{"formula": "Ba2Zn2Al", "sg": "C2/m", "case": "(010) surface, 7.4 Å film", "xc": "DFT (r2SCAN)", "remark": "doubtful", "near-Fermi-level density of states (DOS, window half-width ≈ 0.2 eV) [states/eV per atom]": 0.656}
{"formula": "Ta3W2Mo3", "sg": "Immm", "case": "(100) surface, 8.0 Å film", "xc": "HSEsol", "near-Fermi-level density of states (DOS, window half-width ≈ 0.2 eV) [states/eV per atom]": 0.638}
{"formula": "CaAg₂In intermetallic", "sg": "Fm-3m, No. 225", "case": "(110) surface, 9.8-Å-thick slab", "xc": "hybrid DFT (HSE06)", "near-Fermi-level density of states (DOS, window half-width ≈ 0.2 eV) [states/eV per atom]": 0.432}
{"formula": "FePd3Cu", "sg": "Cmcm", "case": "(110) surface, 7.6 Å film", "xc": "MS-B86bl", "near-Fermi-level density of states (DOS, window half-width ≈ 0.2 eV) [states/eV per atom]": 0.584, "largest on-site spin moment [μ_B]": 3.451}